Computed values

According to r²SCAN, NpCoB4 in I4/mmm has an atomic volume of 10 Å3/atom. According to rev-vdW-DF2, Ti2AgH2 in I4/mmm, No. 139 has a calculated band gap of 0.0 eV. According to r²SCAN, CrNiSi in Pnma has a maximum local magnetic moment of 2.89 μB and an absolute DOS spin polarization at E_F of 0.0 %. At the GGA-PBE level, Ca2ReN3 in C2/c, No. 15 (spin-unpolarized) shows a density of 4.16 g/cm^3 and a cohesive energy (E_coh) of 5.33 eV/atom. According to r²SCAN, RbNa2P in Fm-3m, No. 225 has an atomic volume of 25 Å3/atom. At the HSEsol level, Rb2PtS2 in Immm, No. 71 shows a magnetization M of 0.0 Bohr magnetons per atom. According to r2SCAN+U, Ba2Sr5V2O11 in I4/mmm, No. 139 has a density of 5.32 g/cm^3 and a formation energy ΔE_cp relative to the most competing phases of 45 meV atom⁻¹. According to r²SCAN, Co4InSe4 in Cmmm, No. 65 has a magnetization M of 0.0 Bohr magnetons per atom. At the r2SCAN+rVV10 level, TiPtSi in F-43m, No. 216 shows a formation energy per atom of -1.0 eV/atom. At the r2SCAN+U level, Mn2FeOF5 in P-421m shows a formation energy per atom of -2.6 eV/atom. At the r²SCAN level, TiWC2 in R-3m, No. 166 shows a density of 10.42 g/cm^3, a cohesive energy (E_coh) of 7.47 eV/atom and a N(E_F) of 0.29 per eV per atom. At the HSE level, TlF3 in P63/m shows a formation energy per atom of -1.8 eV/atom. In the lab, TlF3 (Pnma) shows a formation enthalpy of -573.2 kJ/mol, or -1.485 eV/atom (298 K). According to r2SCAN+U, Pb2Fe3O6Br in P-1, No. 2 has an atomic volume of 17 Å3/atom. According to r2SCAN+rVV10, Ta2NbCl7 in C2/m, No. 12 has a magnetization M of 0.0 Bohr magnetons per atom. According to GGA-PBE, KDyPt4 in F-43m (remark: 4f moments left out) has a magnetization M of 0.0 Bohr magnetons per atom. According to r²SCAN, LiMn6Ge4Bi2 in P6/mmm has a magnetization M of 0.0 Bohr magnetons per atom.